DFT results

With r2SCAN ΔSCF, we obtain for a Ga atom (with a share of the trapped electrons; neighbours O at 1.86, 1.86 and 1.94 Å; nearest metal Ga at 2.46 Å; 3.51 Å from the defect) at an O vacancy holding one H (charge -1; as H on metal; the missing O was bonded to 2 In and 2 Zn; nearest metals In at 2.0 Å, Zn at 2.0 Å, In at 2.5 Å, Zn at 2.8 Å and Ga at 3.6 Å) in amorphous InGaZnO4 (remark: not checked against measurements; a learned potential made the glass; it may ionize in a larger cell; metals trap two of the electrons, and in HSE06 such forms are almost never as stable as charge +1; without the cell's charged background, about 0.2 eV higher per unit of positive charge) a Ga 2p BE shift vs. mean Ga BE of the defect-free film of -1.06 eV.
Calculations on the reaction iPrOH → OiPr* + H* (by O-H scission, opening one of the surface's Si-O bonds; iPrOH = isopropanol) on amorphous SiO2 with 4.1×10¹⁴ OH/cm² (1.45 nm² supercell) with ωB97M-V//r2SCAN+rVV10 with a CCSD(T) cluster correction (remark: r2SCAN+rVV10 missed its lab check on barriers; a higher saddle may lie on the way; a lower path may exist; one patch of a glass that a learned potential made; the slab has a lower form) yield a transition-state level, with the zero of energy at the separated reactants of 0.49 eV.
With rev-vdW-DF2, we obtain for the reaction Ru(CH2CHCHCH2)(PhEt)* → Ru(PhEt)* + CH2CHCHCH2* on Ru(10-11) (PhEt: ethylbenzene) (remark: this method missed its lab check; the barrier may be far too high, as the path may not begin at the reactant's lowest pose; the saddle is mainly another motion than the bond's breaking) an activation energy from the adsorbed reactant of 0.56 eV and a transition-state energy referenced to the vapor-phase reactant of -4.48 eV.
Calculations on a full inhibitor layer of methanethiol (bound by MeSH + OH* → CH3S* + H2O) on amorphous HfO2 with 6.7×10¹⁴ OH/cm² (surface cell area 1.19 nm², 3.3 molecules nm⁻²) with r2SCAN+rVV10 (remark: one patch of a glass that a learned potential made) yield an average S-Hf distance in the surface bonds of 2.65 Å, an average Bader charge on each molecule's largest adsorbed fragment of -0.59 e and a change in surface dipole moment per simulation cell from the uninhibited surface (positive when its positive end faces outward) of -0.26 e Å.